compound & symmetry & system & method & minimum optical phonon frequency ω$_{min}$ at the Γ point (imaginary modes negative) [1/cm] \\
\hline
Ag2ZnSnS4 & I-42m & +1% biaxial strain in the (110) plane & PBEsol & 46.51 \\